DFT results

Q: What does WC give for InGa<sub>2</sub>Sb<sub>3</sub>N<sub>6</sub> (No. 38)?
A: The near-Fermi-level density of states (DOS, window half-width ≈ 0.4 eV) is 0.189 states/eV per atom.

Task: estimate the HSEsol result for ordered Al<sub>0.5</sub>Ga<sub>1.5</sub>Te<sub>3</sub> (No. 148).
Answer: theoretical band-gap energy 0.00 eV

Q: What does HSE06+D3(BJ) give for scandium thiophosphate (ScPS<sub>4</sub>) (No. 2) (-2.25% isotropic strain within the (001) plane)?
A: The theoretical band-gap energy is 2.79 eV.

Q: What does DFT-PBEsol give for NaAgI6 (P-1)?
A: The formation energy from the elements is -0.56 eV per atom.

Q: What does mBJ give for Mg<sub>2</sub>BeCd<sub>3</sub>Te<sub>6</sub> (No. 156) (-1.5% isotropic strain within the (0001) plane)?
A: The m<sub>e</sub>* is 0.20 m_0.

Task: estimate the DFT (LDA) result for Li<sub>2</sub>SnTe<sub>3</sub> (No. 8) (ordered Cm structure) (remark: doubtful: it includes the strain energy of another functional's geometry).
Answer: energy relative to the Imm2 ordering 66.11 meV atom⁻¹

Q: What does DFT-r2SCAN give for Ba3Cr2O8 (R-3m) (+2.25% biaxial strain in the (10-10) plane)?
A: The ⟨σ<sub>∥</sub>⟩ (tension positive) is 2.478 GPa.

Task: estimate the SCAN0 result for carbon monoxide (CO) (No. 62) (pressurized to 0.5 GPa).
Answer: theoretical band-gap energy 8.45 eV

Q: What does revM11 give for ordered Mg<sub>0.5</sub>Cd<sub>0.5</sub>Te (No. 38) (uniaxial strain ∥ [010]: +2%)?
A: The theoretical min. direct gap is 6.248 eV and the median energy of optical transitions is 9.757 eV.

Q: What does DFT-HSE06 give for FeCdGe<sub>2</sub>As<sub>4</sub> (No. 82)?
A: The net magnetization is 0.50 μB/atom.

Task: estimate the DD-RSH-CAM result for ZnMg5Se4Te2 (P3m1).
Answer: theoretical min. direct gap 2.291 eV

Task: estimate the LAK result for V<sub>2</sub>TeSe<sub>6</sub> (No. 162) (remark: doubtful: it includes the strain energy of another functional's geometry).
Answer: formation energy from the elements -0.39 eV per atom